Q: What does PBEsol give for CdCrTe$_2$(010) surface in R3m, #160 (film thickness 8.9 Å)?
A: The avg. NN distance r$_{NN}$ is 2.681 Å, the height difference between the highest and lowest nuclei in the film is 6.416 Å and the minimum nearest-neighbour distance is 2.580 Å.